PET-OMAD-S (machine-learned potential) gives Rb₂AgBiBr₆ in P4/mmm an incompressibility of 22 GPa. r2SCAN gives C-site P (P_C) in TaNbCN in P6̄ (doped with 11.1% phosphorus) a DOS within ~0.4 eV of E_F of 0.253 states/eV per atom. PBEsol predicts that In substituting for Sn (next to 14 Li) in Li7Sn2 in Cmmm (1 in 8) has a lattice constant a of 9.761 Å, a b lattice parameter of 13.73 Å, a c-axis lattice parameter of 4.650 Å, a mean dopant-site bond length (CN = 14) of 3.015 Å and a volume change per atom of 0.433 %. revPBE gives a (112̄0) slab of RuCuAl₄ in R3̄m (4.1 Å thick film) a vacuum work function of 4.0 eV.